DFT results

Calculations on Sr₂ZnGa₂ (space group C2/m) with DFT (PBEsol) yield a lowest optical phonon at the zone centre (negative if imaginary) of 57.58 cm⁻¹.

Calculations on neutral antisite Se on the S sublattice (site 4 of 5) in a sheet of Sn₄GeS₅Se₅ (supercell size: 30 atoms) with HSEsol (remark: doubtful) yield an ionization potential of 6.8 eV.

With DFT (PBEsol), we obtain for the (100) surface of Pu2Ni2Sn (space group P4/mbm) (3.5 Å film) (remark: not the ground state) a mean distance to the nearest neighbour of 2.489 Å, a distance between the film's outermost nuclei of 2.596 Å and a shortest distance between two atoms of 2.352 Å.

With AM05, we obtain for the (010) face of Zr₅CN₄ (space group Immm) (6.9 Å thick) (remark: doubtful) a density of states within about 0.2 eV of the Fermi level of 0.258 states/eV per atom.

Calculations on the (010) face of La₃Rh₂In₃ (space group C2/m) (9.6 Å thick) with r2SCAN meta-GGA yield a mean distance to the nearest neighbour of 2.742 Å, a distance between the film's outermost nuclei of 7.453 Å and a shortest distance between two atoms of 2.455 Å.

Calculations on Ba₂SO (space group P4̄m2) with DFT (PBEsol) yield a bulk modulus of 37 GPa.

Calculations on a neutral Si vacancy (site 3 of 6) in SnSi6C4Ge3 (space group Cm) (42-atom cell) with DFT-LDA yield a density of states within about 0.4 eV of the Fermi level of 0.159 states/eV per atom.

Calculations on Mg₂OS (space group I4̄2d) with r2SCAN meta-GGA yield a bulk modulus of 88 GPa.

With r2SCAN+rVV10, we obtain for Mn on the Si site (site 2 of 3) in orthorhombic BaSi₂ (1/16 substitution) a net spin moment of the cell of 5 μB and a largest spin moment on one atom of 4.041 μB.

With HSE06 hybrid DFT, we obtain for the (110) face of Sc₄Ni₅Zn (space group P4/mmm) (4.4 Å thick) (remark: doubtful) a density of states within about 0.2 eV of the Fermi level of 0.544 states/eV per atom.

Calculations on Rh₂Ir₃Pt₃ (space group C222) with HSE06 hybrid DFT yield a volume of 14 Å³/atom.

Calculations on a neutral Ir vacancy (4-fold site) in Mo2Ir3B5 (space group Imm2) (50-atom cell) with MS1 yield a density of states within about 0.4 eV of the Fermi level of 0.343 states/eV per atom.

Calculations on neutral antisite Au on the Al sublattice in MgScAu₄Al₂ (space group R3̄m) (supercell size: 32 atoms) with r2SCAN meta-GGA yield a mean outward shift of the defect site's first shell of neighbours of 0.038 Å and a largest shift of a host atom of 0.218 Å.

With PBEsol+U, we obtain for NaLiMnS₂ (space group P1) a calculated widest gap near the Fermi level of 2.610 eV and a calculated gap between filled and empty levels of 2.610 eV.

With DFT (PBEsol), we obtain for Ca₂Zr₃O₈ (space group C2/m) (remark: without LO-TO splitting) a highest zone-center phonon of 642 cm-1.

With DFT (PBEsol), we obtain for N on the O site (next to 1 Ge, 1 Hf and 1 Sn) in HfSnGe₂O₈ (space group C2/m) (1/24 substitution) a substitution energy of 4.8 eV.